DFT results

At the r2SCAN level, the (11-20) surface of YInSnBr6 [P312] (3.7 Å film) shows an ionization energy of 6.6 eV. At the LDA level, a (010) slab of CaZrO<sub>3</sub> (calcium zirconate) [Cmcm] (d<sub>slab</sub> = 15.5 Å) shows an ionization energy of 3.4 eV. According to PBEsol, a (100) slab of Pb<sub>2</sub>SeTe [Pmmn] (d<sub>slab</sub> = 4.4 Å) has an ionization energy of 4.5 eV. At the HSE12s level, a (010) slab of Ca<sub>3</sub>SrGe<sub>2</sub> [Pmc2<sub>1</sub>] (d<sub>slab</sub> = 9.0 Å) shows an ionization energy of 2.5 eV. According to r2SCAN+rVV10, a (110) slab of Sr2PbO4-type cadmium stannate (d<sub>slab</sub> = 9.7 Å) has an ionization energy of 5.1 eV. According to r2SCAN, the (100) surface of Pb2HfRuO6 [I4/m] (11.3 Å film) has an ionization energy of 4.6 eV. At the vdW-DF-C09 level, an ultrathin sheet of PtHf<sub>4</sub>S<sub>10</sub> [C2/m] (number of layers: 1) shows an ionization energy of 6.4 eV. At the HSE06@PBE level, the (11-20) surface of Zn2STe [R3m] (4.0 Å film) shows an ionization energy of 6.4 eV. At the HSE06+D3(BJ) level, a sheet of HfPt4S2Se8 [Cm] (1 layer) shows an ionization energy of 5.8 eV. When SnS2 (P-3m1) is measured, the ionisation energy is 6.44 eV (single crystal, 300 K, slight surface contamination, possible band bending, XPS). According to TASK, a sheet of SnS2 [R-3m] (2 layers) has an ionization energy of 7.3 eV. At the SCAN level, a (10-10) slab of SrBa<sub>2</sub>S<sub>3</sub> [P-3m1] (d<sub>slab</sub> = 11.4 Å) shows an ionization energy of 3.8 eV. According to PBEsol, the (11-20) surface of HgSbP [P3m1] (3.8 Å film) has an ionization energy of 4.7 eV.